First-principles data

When gaseous YCl2 (name: yttrium dichloride) is calculated with PBE0-D3(BJ)//ωB97X-D3(BJ) (remark: not checked against measurements), the first vertical ionization energy is 6.71 eV, the adiabatic ionization energy (AIE) is 6.57 eV, the EA_vert is 1.29 eV, the adiabatic EA is 1.36 eV and the anion VDE is 1.53 eV.